Calculated properties

Crystal & Symmetry & Theory & Result \\
\hline
PdCuAl3 & Cmc21 & r²SCAN & Pd 4d orbital occupancy per atom 9.3; barycentre of the filled part of the Pd 4d band referenced to the Fermi energy -4.68 eV; Cu 3d orbital occupancy per atom 9.7; barycentre of the filled part of the Cu 3d band referenced to the Fermi energy -4.21 eV; Al 3p orbital occupancy per atom 2.3; barycentre of the filled part of the Al 3p band referenced to the Fermi energy -4.65 eV \\
Y2Pd4In3 & Cmce & r²SCAN & Y 4d orbital occupancy per atom 1.8; barycentre of the filled part of the Y 4d band referenced to the Fermi energy -2.46 eV; Pd 4d orbital occupancy per atom 9.3; barycentre of the filled part of the Pd 4d band referenced to the Fermi energy -3.31 eV; In 5s orbital occupancy per atom 1.1; barycentre of the filled part of the In 5s band referenced to the Fermi energy -6.21 eV \\
Fr2CrF5 & P4/mmm & r2SCAN+U & Cr 3d orbital occupancy per atom 3.9; Cr 3d-band center vs. VBM (occupied states) -2.14 eV; F 2p orbital occupancy per atom 5.7; F 2p-band center vs. VBM (occupied states) -3.34 eV \\
Mg6Ag2In & Immm & r²SCAN & Ag 4d orbital occupancy per atom 9.9; barycentre of the filled part of the Ag 4d band referenced to the Fermi energy -5.66 eV; In 5s orbital occupancy per atom 1.7; barycentre of the filled part of the In 5s band referenced to the Fermi energy -5.92 eV; In 5p orbital occupancy per atom 3.7; barycentre of the filled part of the In 5p band referenced to the Fermi energy -2.64 eV \\
Ba3Mg4In2 & C2/m & r²SCAN & Ba 5p orbital occupancy per atom 6.0; barycentre of the filled part of the Ba 5p band referenced to the Fermi energy -14.04 eV; In 5s orbital occupancy per atom 1.7; barycentre of the filled part of the In 5s band referenced to the Fermi energy -5.11 eV; In 5p orbital occupancy per atom 3.6; barycentre of the filled part of the In 5p band referenced to the Fermi energy -1.13 eV \\
Ca3Pd & Pnma & r²SCAN & Pd 4d orbital occupancy per atom 9.7; barycentre of the filled part of the Pd 4d band referenced to the Fermi energy -2.97 eV \\
C10H6ClNO2 & P2_1/c & r2SCAN+rVV10 & N 2p orbital occupancy per atom 3.3; N 2p-band center vs. VBM (occupied states) -3.69 eV; Cl 3p orbital occupancy per atom 5.1; Cl 3p-band center vs. VBM (occupied states) -2.82 eV \\
La3SnO & Cmmm & r2SCAN+rVV10 & La 5d orbital occupancy per atom 2.0; barycentre of the filled part of the La 5d band referenced to the Fermi energy -1.96 eV; La 4f orbital occupancy per atom 0.2; barycentre of the filled part of the La 4f band referenced to the Fermi energy -2.04 eV; Sn 5s orbital occupancy per atom 1.4; barycentre of the filled part of the Sn 5s band referenced to the Fermi energy -7.21 eV \\
YZrSn & P4/nmm & r²SCAN & Y 4d orbital occupancy per atom 1.9; barycentre of the filled part of the Y 4d band referenced to the Fermi energy -1.77 eV; Zr 4d orbital occupancy per atom 3.1; barycentre of the filled part of the Zr 4d band referenced to the Fermi energy -1.29 eV; Sn 5s orbital occupancy per atom 1.3; barycentre of the filled part of the Sn 5s band referenced to the Fermi energy -7.59 eV \\
Y2Mn5B4 & Fmmm & r²SCAN & Y 4d orbital occupancy per atom 2.0; barycentre of the filled part of the Y 4d band referenced to the Fermi energy -2.77 eV; Mn 3d orbital occupancy per atom 5.8; barycentre of the filled part of the Mn 3d band referenced to the Fermi energy -2.45 eV; B 2p orbital occupancy per atom 2.7; barycentre of the filled part of the B 2p band referenced to the Fermi energy -3.21 eV \\
WRu2Be & Fm-3m & r²SCAN & W 5d orbital occupancy per atom 4.5; barycentre of the filled part of the W 5d band referenced to the Fermi energy -4.07 eV; Ru 4d orbital occupancy per atom 7.3; barycentre of the filled part of the Ru 4d band referenced to the Fermi energy -3.25 eV \\
Li2AcUF8 & I-4 & r2SCAN+U & U 5f orbital occupancy per atom 3.2; U 5f-band center vs. VBM (occupied states) -0.08 eV; F 2p orbital occupancy per atom 5.5; F 2p-band center vs. VBM (occupied states) -6.73 eV \\
Sc4IrBi & P2_1/m & r²SCAN & Sc 3d orbital occupancy per atom 1.9; barycentre of the filled part of the Sc 3d band referenced to the Fermi energy -1.87 eV; Ir 5d orbital occupancy per atom 8.1; barycentre of the filled part of the Ir 5d band referenced to the Fermi energy -3.17 eV; Bi 6s orbital occupancy per atom 1.7; barycentre of the filled part of the Bi 6s band referenced to the Fermi energy -11.62 eV \\
SrMg2InGa & I4mm & r²SCAN & Ga 4p orbital occupancy per atom 3.4; barycentre of the filled part of the Ga 4p band referenced to the Fermi energy -1.60 eV \\
Sc5InAl2 & I4/mcm & r²SCAN & Sc 3d orbital occupancy per atom 1.7; barycentre of the filled part of the Sc 3d band referenced to the Fermi energy -1.19 eV; In 5s orbital occupancy per atom 1.3; barycentre of the filled part of the In 5s band referenced to the Fermi energy -5.75 eV; In 5p orbital occupancy per atom 3.0; barycentre of the filled part of the In 5p band referenced to the Fermi energy -1.69 eV \\
Ti4CuSnC2 & P-6m2 & r²SCAN & Ti 3d orbital occupancy per atom 2.8; barycentre of the filled part of the Ti 3d band referenced to the Fermi energy -2.42 eV; Cu 3d orbital occupancy per atom 9.7; barycentre of the filled part of the Cu 3d band referenced to the Fermi energy -3.08 eV; Sn 5s orbital occupancy per atom 1.4; barycentre of the filled part of the Sn 5s band referenced to the Fermi energy -7.81 eV \\